When trigonal La3CuNi2O9 (space group P-3c1, #165) (wavelength: 633, thickness: 10) is calculated with r²SCAN, the CIE 1976 colour parameter b* is 12, the CIE 1976 a,b chroma is 12, the solar-weighted absorptance of a planar surface is 66 %, the visible light transmittance of a film 10 nm thick is 49 %, the width of the spectral range with hyperbolic behavior is 0.00 eV and the polarization-dependent reflectance difference (633 nm) is 2 points.
When hexagonal Na2Ba2O (space group P63/mmc, #194) is calculated with r²SCAN, the ρ is 2.69 g/cm^3, the formation energy ΔE_cp relative to the most competing phases is 81 meV atom⁻¹, the cohesive energy per atom is 2.87 eV atom⁻¹ and the Fermi-level density of states is 0.41 per eV per atom.
When orthorhombic GeO (space group P212121, #19) is calculated with Boltzmann equation in r2SCAN, the relative coherence contribution to the lattice thermal conductivity at 300 K (BTE, r2SCAN) is 9.02 %, the lattice thermal conductivity anisotropy κ_max/κ_min at 300 K (r2SCAN) is 1.1, the lowest directional κ_L at 300 K (r2SCAN) is 2.58 W/mK, the mean phonon Γ/ω (r2SCAN, 300 K) is 2.8 % and the direction-averaged lattice contribution to the thermal conductivity at 300 K from Boltzmann transport theory at the r2SCAN level is 2.64 W/mK.
We ran r2SCAN+U on orthorhombic BaYCu11O8 (space group P2221, #17) and found that its incompressibility is 77 GPa.
When Zn3NF3 (space group Pm-3m) is calculated with r²SCAN, the ρ is 5.81 g/cm^3, the formation energy ΔE_cp relative to the most competing phases is 50 meV atom⁻¹ and the cohesive energy per atom is 3.35 eV atom⁻¹.
We ran r²SCAN on a (201)-oriented surface of orthorhombic Zr2RhIrGeTe (space group Pmm2, #25) (remark: may be polar) and found that its surface energy γ is 1.67 J m-2.
We ran r²SCAN on hexagonal LuGaO3 (space group P63cm, #185) and found that its total magnetic moment per atom is 0.00 μB per atom.
When hexagonal W2IrN (space group P-6m2, #187) is calculated with r²SCAN, the total magnetic moment per atom is 0.00 μB per atom.
When manganotapiolite (MnTa2O6) is calculated with r2SCAN+U, the lowest optical phonon frequency ω_opt(Γ) is 37 1/cm.
When rhombohedral FeAuO2 (space group R-3m, #166) is calculated with r2SCAN+U, the calculated band gap is 0.68 eV.
We ran GGA-PBEsol on LiGaTiGeO6 (space group R3) and found that its volume is 9.7 Å3/atom.
We ran r²SCAN on TaRe2B (space group I-4) and found that its total magnetic moment per atom is 0.00 μB per atom.
When monoclinic YTe3 (space group P21/m, #11) is calculated with r2SCAN+rVV10, the E_form is -0.95 eV atom⁻¹.
We ran r²SCAN on a (110)-oriented surface of tetragonal Sm3Ni2B2N3 (space group I4/mmm, #139) (spin-restricted) and found that its surface energy γ is 1.36 J m-2.
When orthorhombic Sc3BiSb2 (space group Immm, #71) is calculated with r²SCAN, the E_form is -1.03 eV atom⁻¹.
When NiSiSe (space group Pca21) is calculated with r2SCAN+rVV10, the ρ is 6.02 g/cm^3, the formation energy ΔE_cp relative to the most competing phases is 174 meV atom⁻¹ and the cohesive energy per atom is 4.49 eV atom⁻¹.
We ran Meep, on r2SCAN with the gap of HSE06 on Sr3In4Ga2As6 (space group P63mc) and found that its wire-grid transmittance T at λ = 365 nm is 58 %.
We ran LDA on tetragonal Li2LaAlS4 (space group I-42m, #121) and found that its R(58.4 nm) from TDDFT is 6.3 %, its R(30.4 nm) from TDDFT is 0.33 %, its TD-DFT optical penetration depth δ_p at λ = 58.4 nm is 15.5 nm and its TD-DFT optical penetration depth δ_p at λ = 30.4 nm is 117.4 nm.
We ran r²SCAN on monoclinic Na2Si2O5 (space group P21, #4) and found that its shear elastic modulus is 36 GPa and its tensile modulus is 86 GPa. Experiment gives Na2Si2O5 (amorphous) a shear modulus of 22.9 GPa and a Young's modulus of 60.3 GPa.
When rhombohedral Ag7Cd3Ga9Te20 (space group R3, #146) is calculated with r2SCAN+rVV10, the ρ is 6.18 g/cm^3 and the cohesive energy per atom is 2.96 eV atom⁻¹.
When RbBa2SiO4F (space group I4/mcm) is calculated with HSEsol, the calculated band gap is 6.17 eV.
When rhombohedral CaGe2P2 (space group R-3m, #166) is calculated with r2SCAN+rVV10, the total magnetic moment per atom is 0.00 μB per atom.
We ran MPB, on r2SCAN+rVV10 with the gap of HSE06 on NbON (space group Pca21) and found that its minimum pitch between two waveguides at 633 nm is 508 nm.
We ran r2SCAN+rVV10 on trigonal ordered Ga0.5Al0.5SiAs (space group P3m1, #156) and found that its ρ is 3.85 g/cm^3, its formation energy ΔE_cp relative to the most competing phases is 35 meV atom⁻¹ and its cohesive energy per atom is 4.07 eV atom⁻¹.